Simulation summary

Ba2SrIrS6 in Fm-3m by MS2 (remark: doubtful: a missing or small moment may come from starting with too little spin, or none) → density of states within about 0.2 eV of the Fermi level 1.361 states/eV per atom
NbVRu4Zn2 in P4/mmm, +0.5% [110] uniaxial strain by r²SCAN → density of states within about 0.2 eV of the Fermi level 0.574 states/eV per atom, energy relative to the unstrained cell 0.348 meV/atom, uniaxial stress, positive in tension 1.545 GPa